First-principles data

When the elementary step HCOOH* → COOH* + H* on CH2CHCH2-covered Ru(0001) with 2.9 preadsorbed CH2CHCH2 per nm² (1.02 nm² cell) is calculated with harmonic transition-state theory on rev-vdW-DF2 (remark: this method missed its lab check on clean surfaces' barriers; any barrier to entering the layer is left out), the log10 of the unblocked reaction probability per gas-surface encounter at 300 °C (no blocking by the layer) is -0.1.